{"compound": "ordered Ga0.4Al0.6As", "space_group": "Imm2", "method": "PET-OMAD-S (machine-learned potential)", "volume per atom [Å³ per atom]": 22.8}